Calculated properties

When an O vacancy near the interface of amorphous Al2O3 on amorphous InGaZnO4 (4.2 Å into the amorphous Al2O3 from interface 2, at a site bonded to 3 Al, Fermi level at the VBM of amorphous InGaZnO4, against O2 molecules) is calculated with r²SCAN (remark: one site in one model; not converged with the cell's size; a lower structure may be missing; not checked against measurements), the formation energy of the +2 charge state is -1.00 eV.